[r2SCAN (VASP)] cubic GaP in F-43m, #216, interstitial sodium at a (110) antiphase domain boundary, laterally displaced from the ideal structure, net charge +1 e (e > 0): Bader charge of Na (on the lowest site in the fault) = 0.8 e, shortest Na-Ga distance (on the lowest site in the fault) = 2.537 Å, Bader charge of Na (far from the fault) = 0.8 e, shortest Na-Ga distance (far from the fault) = 2.558 Å
[r²SCAN] interstitial Na in amorphous Zr2Al2O7, charge: +1, configurational average over supercells (remark: a learned potential made the glass): Bader charge of Na (at the start of migration) = 0.86 e, net spin moment (at the start of migration) = 0 μB, distance from Na to its nearest atom (at the start of migration) = 2.12 Å, strain energy of the glass (at the start of migration) = 0.96 eV
[r2SCAN+rVV10] one Na atom on free-standing pristine monolayer 1H-MoS2, where it lands: Bader charge of Na = 0.91 e, shortest Na-S distance = 2.76 Å
[r2SCAN+rVV10] one Na atom on free-standing monolayer 1H-WS2 with two S vacancies, one in each face and as close as they can be, where it lands: Bader charge of Na = 0.89 e, Hirshfeld moment of Na = 0.01 μB, net spin moment = 1 μB, shortest Na-W distance = 3.30 Å
[r²SCAN] low quartz (SiO2), S_O-Na_i pair, charge -1, atom: Na with 7 O at 2.29 to 2.96 Å, 1 S at 2.54 Å and 2 Si at 2.94 to 2.96 Å, part of the defect: Bader charge of Na (ground state) = 0.87 e
[r²SCAN] TiN in Fm-3m, interstitial Na: Bader charge of Na = 0.73 e, magnetic moment of Na = 0.0 μB, relaxation volume = 17.6 Å³, shortest Na-N distance = 1.99 Å, shortest Na-Ti distance = 2.19 Å
[r²SCAN] hexagonal ZnO in P6_3mc, #186, Na substituting for Zn at a prismatic stacking fault (PSF) on (11-20), shift vector 1/2[1-101], supercell charge -1: Bader charge of Na (on the site nearest the fault plane) = 0.86 e, distance from Na to its nearest atom (on the site nearest the fault plane) = 2.157 Å, Bader charge of Na (far from the fault) = 0.86 e, distance from Na to its nearest atom (far from the fault) = 2.184 Å
[r²SCAN] interstitial Na impurity in hydrogenated silicon carbonitride dielectric (amorphous SiCN:H, [H] = 39 at.%), defect charge 0, energetically preferred site of each cell, arithmetic mean over cells (remark: the glass is a bond-switching model; charge or spin leaves the guest in some cells): Bader charge of Na = 0.76 e, net spin moment = 1 μB
[r²SCAN] an extra Na atom in amorphous sp²-bonded BN, charge +1, mean over cells (remark: the glass is a bond-switching model): Bader charge of Na (at the transition state of migration) = 0.86 e, net spin moment (at the transition state of migration) = 0 μB, distance from Na to its nearest atom (at the transition state of migration) = 2.25 Å, strain energy of the glass (at the transition state of migration) = -1.04 eV
[r²SCAN] interstitial Na in amorphous W4N, atom relaxed after insertion at the largest voids, unweighted mean over sites (remark: a learned potential made the glass): Bader charge of Na (at rest) = 0.74 e, Bader volume of Na (at rest) = 6.0 Å³, magnetic moment of Na (at rest) = 0.0 μB, distance from Na to its nearest atom (at rest) = 2.12 Å
[r²SCAN] BAs in F-43m, interstitial Na at the coherent twin boundary on (111), a rotation twin, charge +1: Bader charge of Na (on the lowest site in the fault) = 0.78 e, distance from Na to its nearest atom (on the lowest site in the fault) = 2.273 Å, Bader charge of Na (far from the fault) = 0.76 e, distance from Na to its nearest atom (far from the fault) = 2.192 Å
[r2SCAN+rVV10] single Na adatom on suspended graphene with one C vacancy, biaxially stretched by 6%, relaxed adsorption geometry: Bader charge of Na = 0.88 e, Hirshfeld moment of Na = 0.05 μB, net spin moment = 3 μB, shortest Na-C distance = 2.47 Å
[r²SCAN] cubic ZrN in Fm-3m, #225, interstitial Na diffusion: Bader charge of Na (at the transition state) = 0.73 e, magnetic moment of Na (at the transition state) = 0.0 μB, relaxation volume (at the transition state) = 19.0 Å³, shortest Na-N distance (at the transition state) = 1.96 Å, shortest Na-Zr distance (at the transition state) = 2.18 Å
[r²SCAN] interstitial Na in amorphous La2Si2O7, charge: +1, configurational average over supercells (remark: a learned potential made the glass): Bader charge of Na (at the start of migration) = 0.88 e, net spin moment (at the start of migration) = 0 μB, distance from Na to its nearest atom (at the start of migration) = 2.27 Å, strain energy of the glass (at the start of migration) = 0.66 eV
[r²SCAN] cubic InP in F-43m, #216, interstitial sodium at a (110) antiphase domain boundary, laterally displaced from the ideal structure, net charge +1 e (e > 0): Bader charge of Na (on the lowest site in the fault) = 0.80 e, distance from Na to its nearest atom (on the lowest site in the fault) = 2.742 Å, Bader charge of Na (far from the fault) = 0.80 e, distance from Na to its nearest atom (far from the fault) = 2.601 Å
[r²SCAN] cubic CoSi2 in Fm-3m, #225, point defect Na_i: Bader charge of Na = 0.73 e, magnetic moment of Na = 0.0 μB, relaxation volume = 12.8 Å³, shortest Na-Si distance = 2.47 Å, shortest Na-Co distance = 2.65 Å